Q: What does optB88-vdW//rev-vdW-DF2 give for the reaction Mo(C6H6)* + O* → Mo(cyclo[CCHCHCHCHCH])* + OH* on Mo(321) (remark: the same calculation in rev-vdW-DF2 missed its lab check; the barrier may be far too high, as the path may not begin at the reactant's lowest pose)?
A: The activation barrier from the separately adsorbed reactants is 1.43 eV.

Q: What does optB88-vdW//rev-vdW-DF2 give for CHC(CF3)O* + O* → CC(CF3)O* + OH* on Rh(211) (remark: the same calculation in rev-vdW-DF2 missed its lab check)?
A: The activation barrier from the separately adsorbed reactants is 0.84 eV.

Q: What does optB88-vdW//rev-vdW-DF2 give for the reaction Ir(acac)(CO)2* + O* → Ir(CH3C(O)CC(CH3)O)(CO)2* + OH* on Ir(111) precovered with 7.4 O per nm² (1.61 nm² cell, acac: acetylacetonate) (remark: the same calculation in rev-vdW-DF2 missed its lab check on clean surfaces' barriers)?
A: The activation barrier from the separately adsorbed reactants is 1.78 eV.

Task: estimate the RPBE//rev-vdW-DF2 result for the reaction Ru(acac)3* + O* → Ru(acac)2* + CH3C(O)2CHC(CH3)O* on Ru(0001) (acac: acetylacetonate) (remark: an adsorbed state has a lower form, perhaps behind a barrier; the saddle is only one stage's, and another may be higher; a lower minimum lies just before the saddle; DFT didn't follow the whole path).
Answer: activation barrier from the separately adsorbed reactants 1.44 eV